Simulation summary

Cu_i in ordered Hf0.5Zr0.5O2 [P21/c, no. 14] was studied in r2SCAN, where its volume that one added Cu atom takes up equals 8.6 Å³ and its change of the cell's net moment with one Cu atom added equals 0.00 μB.
Within r2SCAN, interstitial Cu in LiTaO2 [P63/mmc] is found to have a volume that one added Cu atom takes up of 15.9 Å³ and a change of the cell's net moment with one Cu atom added of 0.00 μB.
Cu_i in Bi4InPd15 [P4/mmm, no. 123] was studied in r2SCAN, where its volume that one added Cu atom takes up equals 26.3 Å³ and its change of the cell's net moment with one Cu atom added equals 0.00 μB.
Within r2SCAN+rVV10, Cu_i in ordered MgSnAs1.5P0.5 [C2, no. 5] is found to have a volume that one added Cu atom takes up of 14.3 Å³ and a change of the cell's net moment with one Cu atom added of 0.00 μB.
Cu_i in Fe2P2Rb [I4/mmm, no. 139] was studied in r2SCAN, where its volume that one added Cu atom takes up equals 6.0 Å³ and its change of the cell's net moment with one Cu atom added equals 0.00 μB.
Within r2SCAN, Cu_i in orthorhombic perovskite lead(II) zirconate [Pbam, no. 55] is found to have a volume that one added Cu atom takes up of 13.0 Å³ and a change of the cell's net moment with one Cu atom added of 0.00 μB.